DFT (PBE) gives the (100) surface of Sr2HfTiO6 in I4/m (11.2 Å film) an E_vac − E_VBM of 5.99 eV.

r2SCAN meta-GGA predicts that Al substituting for Sn (site 1 of 2) in a sheet of CdSn3O4 (16.7% Al) (remark: doubtful) has a work function Φ of 4.54 eV.

MACE-MPA-0 (machine-learned potential) predicts that Co3Ag in I4/mmm has an average volume per atom of 12.7 A^3/atom.

r2SCAN+rVV10 gives a cubic ruthenium ditelluride(001) slab (12.8 Å film) an E_vac − E_VBM of 5.07 eV.